Crystal	Symmetry	Case	Functional	Remark	Result
bixbyite In₂O₃	-	As_{O} center, net spin 0 μB at charge +5 and 1 μB at charge +4, in a metastable form at charge +5	DFT-r2SCAN	it has rearranged away from the named sites; one charge is never the lowest (negative U); an unsure charge correction; one vibration describes it poorly; such values missed their lab check	HR factor, q = +5, starting at the q = +4 geometry 33; effective phonon energy ħΩ in charge state +5, along the +5/+4 configuration coordinate 36 meV; effective phonon energy ħΩ in charge state +4, along the +5/+4 configuration coordinate 29 meV
elementary step *SiCl₃F → *SiCl₃ + *F on the Si/Ti-terminated (131) facet of TiSi₂ (C54 structure, a < b < c)	-	-	harmonic transition-state theory on RPBE//rev-vdW-DF2	the path may rise further; only an estimate, as no saddle converged; further bonds break past the saddle	log10 of the reverse rate constant in s⁻¹ at 300 °C, per site at unit coverages -5.2; log10 of the reactive sticking coefficient at 300 °C -6.9
initially bare cubic TaN(100), after adsorbing 5.2 O per nm²	-	removal of one surface atom as TaO2(g), 0.77 nm² cell	rev-vdW-DF2//r2SCAN+rVV10	not checked against measurements; a rebuilt layer, which a real surface needn't reach; an upper bound; r2SCAN+rVV10's magnetism here may be an artefact; the starting surface has a lower form	energy cost of removal at the easiest site found, with any ligands abstracted from the surface 8.75 eV
monoclinic InGaZnO₄	P2/m	V_{Zn}–W_{In} pair, with its cations ordered, on the In site with 6 O neighbours at a mean 2.19 Å, net spin 1 μB at charge +2 and 0 μB at charge +1	HISS	such values missed their lab check	vertical optical emission energy, conduction band to defect, charge +2 before capture 1.43 eV; vertical excitation energy from the VBM to the defect level, initial charge state +2 2.61 eV
amorphous indium gallium oxide with an atomic In:Ga ratio of 1:1	-	Ga atom (bonded to 4 O; 2.40 Å from the defect) at interstitial H (charge -1; as a hydroxyl; nearest metals Ga at 2.4 Å, Ga at 2.6 Å, Ga at 2.6 Å, In at 2.7 Å and In at 3.4 Å)	DFT-r2SCAN	such values missed their lab check; a learned potential made the glass; metals trap two of the electrons, and in HSE06 such forms are almost never as stable as charge +1	⁷¹Ga QCC (C_Q) 12.3 MHz; quadrupolar asymmetry parameter ηQ 0.32
oxygen vacancy with an added hydrogen atom near the interface of HfO₂ deposited on GaN(0001)	-	0.8 Å into the amorphous HfO2 from interface 1, the Ga face, (0001), of GaN against HfO2	DFT-HSE06	one site in one model; includes a wider rearrangement of the stack; a lower structure may be missing; not checked against measurements	energy of reaction for passivation, with the atomic chemical potential fixed by H₂ molecules and EF at the centre of the GaN band gap (negative if energy is released) -0.87 eV
interstitial F at the coincidence interface of B20 CoSi(001) with Ti(0001)	-	one solute atom per 1.15 nm², matched at 6:15 surface cells, rotated by 0°, Ti strained by 3.4% and -0.5%	RPBE	the same calculation in r2SCAN missed its lab check; an idealized interface, with no sites tried inside the Ti; the partner has distorted; a lower, rearranged form isn't counted; the interface was relaxed in a higher electronic state; the conductor would break within itself first	Rice-Wang change in work of separation per solute atom, solute on the Ti fracture surface (negative if embrittling) -2.07 eV
centrosymmetric orthorhombic (Pbcn) HfO₂ with Ti dopants on 12.5% of the metal sites	-	clamped to the polar phase's (001) plane at -2% biaxial strain, in its own lowest orientation, one quasi-random Hf28Ti4O64 cell	r2SCAN+rVV10	not checked against measurements	smallest pseudocubic lattice constant 4.878 angstrom; intermediate-length cell edge in the pseudocubic setting 5.108 angstrom; maximum pseudocubic lattice parameter 5.684 angstrom
2H-phase MoSe₂ (P63/mmc) with 4.17% Tc-for-Mo substitution (dopant concentration 6.7×10²⁰ cm⁻³)	-	bulk layered crystal, periodic array of neutral dopants, at the undoped r2SCAN+rVV10 lattice, site symmetry mm2, no spin-orbit coupling	r2SCAN on r2SCAN+rVV10 geometries	not checked against measurements; another form is close in energy, and other methods may prefer it	change in VBM energy due to doping, with the host atom cores as reference -0.026 eV; spectral weight PKm(k) of the valence band edge state 96 %; proportion of the VBM wavefunction residing on Tc 3.7 %; valence band edge spin splitting (minority minus majority) 0.049 eV; host-core-aligned shift of the conduction band minimum (CBM) with doping -0.031 eV; remaining spectral weight at the bottom of the conduction band 64 %
Cd substituting for W in free-standing monolayer 2H-WS₂	-	-	r2SCAN+rVV10	-	charge state with the lowest formation energy at midgap EF 0.00 e
cubic Sc2O3	Ia-3	vacancy of O, net spin 0 μB at charge 0 and 1 μB at charge -1	DFT-r2SCAN	one charge would lose its carrier to a band	generalized coordinate change ΔQ, charge states 0/-1 1.27 amu^½ Å; peak atomic displacement for the 0/-1 charge-state pair 0.09 angstrom
cubic GaP	-	V_{Ga}–Si_{Ga} pair, charge 0, spin 1, about Cs symmetry, nucleus: P with 4 Ga at 2.36 to 2.38 Å, 3.85 Å from the atom with the most spin, mean of 2 alike	PBEsol on HSE06 geometries	the isotropic part lacks core polarization; in a test radical the isotropic part was over 25% off the all-electron value	isotropic ³¹P hyperfine coupling constant 16.0 MHz; ³¹P dipolar HFC A_dip (A∥ = A_iso + 2A_dip) 9.27 MHz
monoclinic HfO2	P21/c	Nb on Hf's site next to Si on Hf's site, charge 0, spin 1/2, about C1 symmetry	PBEsol on HSE06 geometries	-	net spin magnetization summed over all Hf sites 0.10 electrons; net spin magnetization summed over all Nb sites 0.67 electrons; net spin magnetization summed over all O sites 0.23 electrons; net spin magnetization summed over all Si sites 0.00 electrons
Si(100)-(2×1) with every dimer capped by one NH₂ and one H, the NH₂ groups aligned on one side of the row	-	F atom (bonded to Si of the surface; one of 3 alike) of reacted NF3 (split into N (on Si) and 3 × F (on Si)), coverage 0.85 per nm²	PBEsol ΔSCF on r2SCAN+rVV10 geometries	other products may be lower	F 1s binding energy (referenced to the vacuum level of the adsorbate-free surface, calibrated to one measured line) 690.24 eV
SiH₂Cl adsorbate on RhSi(011) in the MnP structure type (axis setting b < a < c), Si-terminated and precovered with 12.6 Si atoms per nm²	-	1.58 nm² cell	r2SCAN+rVV10//rev-vdW-DF2	the same calculation in rev-vdW-DF2 missed its lab check on clean surfaces; an adsorbed state may be short-lived; the search may have missed a lower arrangement of the layer	ΔΔE_ads vs. clean surface (positive = weaker binding) 0.68 eV
the reaction cyclo[C(CH3)(SiCl)CHCHCHCH]* → (MeCp)* + SiCl* on Si-terminated ZrSi2(021) (axes c < a < b)	-	-	harmonic transition-state theory on RPBE//rev-vdW-DF2	-	log10 kf(200 °C) in s⁻¹ 11.2; log10 kf(300 °C) in s⁻¹ 11.6; log10 kf(400 °C) in s⁻¹ 11.9; log10 of the reverse rate constant in s⁻¹ at 300 °C, per site at unit coverages 2.1